DFT results

At the HSE06 level, a complex of C substituting for N and C substituting for N (C$_{N}$–C$_{N}$) in BN (F-43m) (charge +1, spin 1/2, about C2v symmetry, nucleus: B with 3 N at 1.51 to 1.53 Å, 1.93 Å from the atom with the most spin, mean of 2 alike) (remark: in a test radical the isotropic part was over 25% off the all-electron value) shows a principal ¹¹B hyperfine value (smallest in size) of 5.99 MHz, a principal ¹¹B hyperfine value (middle in size) of -6.44 MHz, a principal ¹¹B hyperfine value (largest in size) of -6.50 MHz and a core-polarization part of the isotropic ¹¹B hyperfine coupling of -4.02 MHz.